First-principles data

LiBeAs (P4/nmm) (-2% axial strain in the [100] direction) was studied in LDA (remark: without LO-TO splitting), where its maximum zone-center phonon frequency (no LO-TO splitting) equals 580 cm⁻¹.

Within r2SCAN, cesium bromide (P6_3/mmc) is found to have a calculated band gap of 4.7 eV. In experiments on CsBr (CsCl type, Pm-3m), the band gap is 7.3 eV (mostly low-temperature values).

YRu3SnSi (P-6m2) (+3.6% biaxial strain in the (0001) plane) was studied in RPBE, where its spin polarisation in the vicinity of the Fermi level equals -17.40 % and its largest local magnetic moment (spin contribution) equals 0.174 Bohr magnetons.

Ba3Ti2SnO9 (Cmmm) (+2.4% [100] uniaxial strain, lateral dimensions fixed) was studied in r2SCAN+D3(BJ)-ATM, where its calculated band gap equals 2.6 eV.